Computed values

formula  case  method  remark  ¹⁷O QCC (C_Q) [MHz]
amorphous InGaZnO4  O atom (bonded to 1 In, 1 Ga and 1 Zn; 1.70 Å from the defect) at interstitial H (charge +1; as a hydroxyl; nearest metals Ga at 2.4 Å, Ga at 2.5 Å, In at 2.5 Å, In at 2.6 Å and Zn at 3.3 Å)  LAK on r2SCAN geometries  such values missed their lab check; a learned potential made the glass; the sign means little, as η is near 1  -3.86